DFT results

| Compound | Symmetry | System | Theory | Remark | Result |
|---|---|---|---|---|---|
| wurtzite ZnO | P63mc | Al on Zn's site next to Cu on Zn's site, charge 0, C1 symmetry, local vibrational mode: the 7th highest of 7, in a phonon gap | r²SCAN | the structure may be metastable in r2SCAN | angle between the c axis and the displacement of the defect Al atom 4 degrees |
| wurtzite GaN | P63mc, no. 186 | Ga-site In next to Ga-site Mg, charge -1, Cs symmetry, local vibrational mode: the highest of 3, in a phonon gap | r²SCAN | - | angle between the c axis and the displacement of the defect Mg atom 89 degrees |